Simulation summary

| Formula | Space group | Case | Method | Remark | Result |
|---|---|---|---|---|---|
| Al3PAs2 | Cm | - | mBJ | - | harmonic mean of the directional hole effective masses 0.343 m_0 |
| Ge1 I2 La2 | R-3m, #166 | - | LDA | doubtful | harmonic mean of the directional hole effective masses 0.380 m_0 |
| Ge3 Si11 | Imm2, #44 | ε = +3% along [100], all other strain components zero | GFN1-xTB (tight binding) | doubtful: the gap is so narrow that the bands may be inverted | harmonic mean of the directional hole effective masses 0.285 m_0 |
| LaLuAl2O6 | R32 | - | PBE+D3(BJ) | - | harmonic mean of the directional hole effective masses 0.949 m_0 |
| YAlN2 | P3m1 | -1.6% biaxial strain in the (0001) plane | PBEsol | doubtful | harmonic mean of the directional hole effective masses 1.353 m_0 |
| Hf1 O6 Si2 | C222, #21 | strained +2.4% in shear between [100] and [001] | PBEsol | doubtful | harmonic mean of the directional hole effective masses 1.971 m_0 |
| O5 Ta1 V1 | P21/m, #11 | uniaxial [100] strain of -2% | PBEsol | - | harmonic mean of the directional hole effective masses 2.225 m_0; E_strained − E_unstrained 6.020 meV atom⁻¹; σ (uniaxial, tension positive) -8.231 GPa |
| Au1 Na1 O8 Re2 | I-4, #82 | - | LDA+U | doubtful | harmonic mean of the directional hole effective masses 2.940 m_0 |
| WMoO4 | Cm | at 1 GPa | LDA | - | harmonic mean of the directional hole effective masses 0.444 m_0 |
| niobium mononitride | I41md, #109 | - | PBEsol | doubtful: the gap is so narrow that the bands may be inverted | harmonic mean of the directional hole effective masses 0.835 m_0 |
| ordered Cd0.5Hg0.5Br2 | - | sheet | GLLB-SC | doubtful | harmonic mean of the directional hole effective masses 1.111 m_0 |
| NaLiS2 | P3m1 | - | WC | - | harmonic mean of the directional hole effective masses 1.268 m_0 |
| S1 Se2 Zn3 | P3m1, #156 | ε = +1% along [1-100], all other strain components zero | LDA | - | harmonic mean of the directional hole effective masses 0.244 m_0; E_strained − E_unstrained 0.827 meV atom⁻¹; σ (uniaxial, tension positive) 1.262 GPa |
| Al1 Ga2 In1 O6 | P-3m1, #164 | +1% (0001) biaxial strain, out-of-plane dimension fixed | PBEsol+D3 | doubtful | harmonic mean of the directional hole effective masses 1.865 m_0 |
| InAl5P2As4 | Pmm2 | - | PBEsol | - | harmonic mean of the directional hole effective masses 0.248 m_0 |
| NaLaHfSnO6 | I-4 | -0.8% uniaxial strain along [110] | r2SCAN | - | harmonic mean of the directional hole effective masses 1.819 m_0; E_strained − E_unstrained 0.738 meV atom⁻¹; σ (uniaxial, tension positive) -2.095 GPa |
| wurtzite boron phosphide | - | (0001) biaxial strain, ε = +0.5% | PBE | - | harmonic mean of the directional hole effective masses 0.362 m_0; E_strained − E_unstrained 0.617 meV atom⁻¹; mean biaxial stress (tension positive) 2.243 GPa |
| Ba1 Bi1 Na1 O6 Zr1 | P42/mmc, #131 | - | r2SCAN | doubtful | harmonic mean of the directional hole effective masses 1.974 m_0 |
| ordered Ge0.5Si2.5N4 | I-4, #82 | (110) biaxial strain, ε = -2% | PBEsol | doubtful | harmonic mean of the directional hole effective masses 1.288 m_0 |
| Sr2ZrPbO6 | Amm2 | - | PBE | - | harmonic mean of the directional hole effective masses 1.194 m_0 |
| Na1 O6 Y1 Zr2 | Amm2, #38 | P = 1.5 GPa | PBE | - | harmonic mean of the directional hole effective masses 1.740 m_0 |
| cadmium metastannate | C2/m, #12 | (001) biaxial strain, ε = -3% | r2SCAN | doubtful | harmonic mean of the directional hole effective masses 4.508 m_0; E_strained − E_unstrained 12.89 meV atom⁻¹ |
| Al1 B7 N8 | P-6m2, #187 | - | optB88-vdW | - | harmonic mean of the directional hole effective masses 1.345 m_0 |
| cubic potassium hexachlorostannate(IV) | Fm-3m, #225 | - | PBEsol | doubtful | harmonic mean of the directional hole effective masses 1.339 m_0 |